Computed values

* Li2AgF6 [Cmmm]: SevenNet-0 (machine-learned potential) energy of formation -1.7 eV per atom
* ordered Rh₂P₀.₅As₀.₅ [R3̄m]: DFT (PBEsol) energy of formation -0.6 eV per atom
* AlO₆Pb₂Ta [P4/mmm]: DFT (PBEsol) energy of formation -2.3 eV per atom
* SnSi7Ge8 [P-4m2]: PW91 energy of formation 0.1 eV per atom
* GeHfO₈Si₂ [P1]: DFT (PBEsol) energy of formation -2.7 eV per atom
* AsGa₂InP₂ [P3m1]: LDA+SOC (remark: doubtful: it includes the strain energy of another functional's geometry) energy of formation -0.3 eV per atom
* PtSSe₃Ti [P3m1]: PBE+D3(BJ) energy of formation -0.8 eV per atom
* defect stannite zinc indium selenide [I4̄2m]: DFT (PBEsol) energy of formation -0.6 eV per atom
* K2WAgF6 [Fm-3m]: SCAN (remark: doubtful: it includes the strain energy of another functional's geometry) energy of formation -2.1 eV per atom
* GaNbO₆Pb₂ [P4/mmm]: DFT (PBE) (remark: doubtful: it includes the strain energy of another functional's geometry) energy of formation -1.9 eV per atom
* As₃B₂In₂P [R3m]: DFT-LDA energy of formation 0.3 eV per atom
* LaNi₂Si₂ [I4/mmm]: DFT (PBEsol) energy of formation -0.8 eV per atom